When orthorhombic Pb2CaTe3 [Immm, #71] is calculated with GLLB-SC, the hole mass (harmonic mean over directions) is 0.205 m_e.

When trigonal PbLiRbF6 [P312, #149] (on the lattice of RbLiGeF6) is calculated with r²SCAN (remark: doubtful), the hole mass (harmonic mean over directions) is 7.261 m_e.